According to PET-OMat-S+D3(BJ) (machine-learned potential), a neutral N vacancy (site 1 of 2) in YSc2Ga3N6 in C2/m (36-atom cell, from the pure elements) has a formation energy E_f of 3.10 eV.

According to r2SCAN, a Hf-for-Ca substitution in CaTiNbIr2 in No. 119 (1 in 5) has a substitution energy of 0.81 eV.

According to r2SCAN, Sc2RhGa3(10-10) surface in No. 194 (4.5 Å film) has a mean distance to the closest neighbouring atom of 2.715 Å, a slab thickness between the outermost nuclei of 3.432 Å and a minimum distance between any two atoms of 2.570 Å.

At the MACE-MPA-0 (machine-learned potential) level, a Mn-for-Mo substitution in beta-Mn-type Mo3Al2C (1 in 12) shows a substitution energy of -0.01 eV.

According to r2SCAN+D3(BJ)-ATM, a Si-for-Bi substitution in sodium bismuthide in No. 165 (1 in 6) has a substitution energy of 2.69 eV.

At the HISS level, TiRu3Al2(110) surface in No. 123 (8.5 Å film) shows a calculated E_g of 0.00 eV.

According to HSE06, Hf substituting for Ca (16-fold site) in Ca3Au2Ga7 in C2/m (1 in 9) has a substitution energy of 0.67 eV.

According to PBEsol, BaSrCuSi2O7 in No. 4 has a bulk modulus of 91 GPa.

According to HISS, MnSbTe in P3m1 has a magnetic moment of 1.00 μB per atom.

According to r2SCAN, RuFeIrSi(110) surface in No. 216 (4.2 Å film) has a mean distance to the closest neighbouring atom of 2.481 Å, a slab thickness between the outermost nuclei of 2.356 Å and a minimum distance between any two atoms of 2.455 Å.

According to rVV10, the (110) surface of Hf2TaRu in P4/mmm (11.3 Å film) (remark: doubtful: it includes the strain energy of another functional's geometry) has a surface energy per unit area of 2.23 J/m².

According to HSE06, PdSnS in No. 29 has a calculated E_g of 0.37 eV.

At the optPBE-vdW level, a neutral vacancy on the Se sublattice (site 1 of 6) in TaWMoSe6 in No. 8 (27-atom cell) shows a N(E) within ~0.4 eV of E_F of 0.425 states/eV per atom.

According to HSE06, ScSbO4(001) surface in No. 14 (5.3 Å film) has an electron affinity (EA) of 4.02 eV.

According to PBEsol, neutral interstitial Ar in Sr2PdCu4Sb3 in No. 115 (30-atom cell) has a N(E) within ~0.4 eV of E_F of 0.288 states/eV per atom.

According to PET-OMat-S (machine-learned potential), a Bi-for-Si substitution in palladium silicide in No. 225 (1 in 8) has a substitution energy of 2.33 eV.

At the r2SCAN level, a Bi-for-S substitution (site 1 of 5) in Pb5ZnS5Te in No. 8 (1 in 10) shows a length of lattice vector a of 24.88 Å, a lattice parameter b of 4.228 Å, a lattice parameter c of 6.740 Å, an average distance from the dopant site to its 5 nearest neighbors of 3.207 Å and a relative change in mean atomic volume of 1.619 %.

At the r2SCAN level, BaCaCuBiO5 in P4mm shows a length of lattice vector a of 4.003 Å and a lattice parameter c of 8.588 Å.

According to PBEsol, FePt3Ni3 in R3m has an E_form of -0.01 eV/atom.

According to r2SCAN+rVV10, a P-for-Te substitution (site 6 of 7) in Zr3TiSeTe7 in No. 156 (1 in 21) has a N(E) within ~0.4 eV of E_F of 0.338 states/eV per atom.

At the PBEsol level, a La-for-Sr substitution in SrAgCu2Sb2 in No. 164 (1 in 4) shows a N(E) within ~0.4 eV of E_F of 0.370 states/eV per atom.

At the r2SCAN level, neutral interstitial Cu in Ge3Sb2SeTe5 in No. 8 (33-atom cell) shows a N(E) within ~0.4 eV of E_F of 0.352 states/eV per atom.

According to HSE06, TiBi4(001) surface in No. 15 (4.5 Å film) has a N(E) within ~0.2 eV of E_F of 0.321 states/eV per atom.

At the MACE-MPA-0 (machine-learned potential) level, Ag2CuIn4 in No. 12 (remark: without LO-TO splitting) shows a highest Γ-point phonon frequency of 163 1/cm.